First-principles data

Formula, Space group, System, Functional, Cell spin magnetic moment [Bohr magnetons], Largest single-site spin moment (m_max) [Bohr magnetons]
HfCl2Br2, "P2/c, monoclinic", "point defect Se_Br, on 1 of 12 sublattice sites", rVV10, 1, 0.527